Simulation summary

As2O3 [I-43d]; r2SCAN; density ρ 4.05 g/cm3; energy above the convex hull of competing phases 93 meV/atom; cohesive energy 4.02 eV per atom; vs experiment: As2O3 (amorphous): density = 3.7 g/cm³ (vitreous); As2O3 (phase not stated): cohesive energy = 4.16 eV per atom (heats of formation)
La4In [I4/m]; r²SCAN+rVV10; density ρ 6.86 g/cm3; energy above the convex hull of competing phases 23 meV/atom; cohesive energy 4.21 eV per atom; electronic density of states at the Fermi level N(EF) 1.14 per eV per atom
BaTeI [C2/m, monoclinic]; rev-vdW-DF2; formation energy -1.5 eV per atom
RhCuZn2 [P4/mmm]; LDA; density ρ 10.02 g/cm3; electronic density of states at the Fermi level N(EF) 0.20 per eV per atom
Al2TeS2 [Cmc21, orthorhombic]; r²SCAN+rVV10; net magnetization 0.0 Bohr magnetons per atom
CsPbOF [P4/nmm, tetragonal], (001)-oriented surface; r²SCAN+rVV10; ionization potential (semilocal DFT) 4.77 eV; E_vac − E_CBM (semilocal DFT) 1.96 eV
CuSe [F-43m, cubic], (311)-oriented surface; r2SCAN; γ_surf 0.5 J m⁻²
LaNi2Sn2 [P4/nmm, tetragonal], (112)-oriented surface; r2SCAN; adsorption energy of the undissociated CH4 molecule with the r²SCAN meta-GGA -0.25 eV
H|Ge1Si1|H at +0.4% strain with 16.5×10¹² holes per cm²; r2SCAN; energy-gap Stark shift 20 meV
K2Au2ZrTe4 [P42/mcm]; r²SCAN+rVV10; net magnetization 0.0 Bohr magnetons per atom
+1%-strained H3CO–Si(NH)(O)–O–Si–CCH dimer surface; VASP (PBE, half hole); O 1s chemical shift 0.32 eV; Si 2p CLS (right atom) 1.45 eV
rock-salt NbC, compare: mixture; BEEF-vdW; BEEF-vdW formation energy -0.523 eV per atom; BEEF-vdW ensemble standard deviation of the formation energy 0.196 eV per atom; ensemble uncertainty of the reaction energy for formation from the competing phases 32 meV/atom; fraction of the ensemble in which it is lower in energy than the mixture of competing phases 28 %; vs experiment: formation enthalpy = -140.7 kJ/mol (298 K)